{"compound": "cubic-derived (Fm-3m) HfO₂ (111) film with 2 layers of metal ions and vacuum on both sides", "system": "without adsorbed species", "method": "one-shot HSE06 on r²SCAN+rVV10 orbitals and geometries", "remark": "not checked against measurements; the k-mesh can miss a band edge", "bulk-referenced electron affinity (average of the two surfaces) [eV]": 2.25}